Crystal & Space group & System & Method & Remark & Reduction of the lattice thermal conductivity at 300 K [%] & Added thermal resistivity at 300 K [m K/kW] \\
\hline
3C-SiC & F-43m & Fe on C's site, neutral, Fe relaxed off the site, like an interstitial beside a vacancy, 1e20 defects/cm³ & r²SCAN + T-matrix and Boltzmann transport & this method missed its lab check; may not be converged in the phonon mesh & 64 & 3.5 \\
bixbyite In2O3 & Ia-3 & Mo on In's site, C2-symmetric In site, charge +3, no free-carrier scattering, 1e20 defects/cm³ & r²SCAN + T-matrix and Boltzmann transport & this method missed its lab check on dopants that give free carriers; the defect's scattering is probably a little low & 18 & 17 \\
gallium nitride & - & erbium substituting for gallium, defect charge q = 0, n_def = 1 × 10^20 cm^-3, orientation-averaged & PBEsol (partly with r²SCAN force constants) + T-matrix and Boltzmann transport & the same calculation in r2SCAN missed its lab check; from a small supercell, whose images affect the defect strongly & 58 & 6.1 \\
corundum (alumina) & - & silicon substituting for aluminum, defects of charge +1 at 1×10²⁰ cm⁻³, no scattering by free electrons or holes, mean over crystal directions & PBEsol (partly with r²SCAN force constants) + T-matrix and Boltzmann transport & the same calculation in r2SCAN missed its lab check on dopants that give free carriers; the defect's scattering is probably a little low & 3.5 & 0.99 \\